* amorphous InGaZnO$_{4}$ (a-InGaZnO$_{4}$), Zn atom (bonded to 4 O; to 5 O without the defect; 2.45 Å from the defect) at an O vacancy (charge +2; the missing O was bonded to 3 In and 1 Zn; nearest metals In at 2.2 Å, In at 2.4 Å, Zn at 2.5 Å, In at 2.5 Å and Zn at 3.1 Å): r2SCAN (remark: such values missed their lab check; a learned potential made the glass) quadrupole coupling C_Q of ⁶⁷Zn 21.5 MHz, field-gradient asymmetry η 0.82